Simulation summary

β-Ge₃N₄ in P6₃/m was studied in rVV10, where its lattice constant a equals 8.169 Å and its lattice constant c equals 3.135 Å. In experiments on it, a = 8.038, c = 3.074 Å (β).